Simulation summary

1. Mg5TiIr6 in Immm: r2SCAN spectral position of the reflectivity minimum 670 nm, reflectivity at the dip 48 %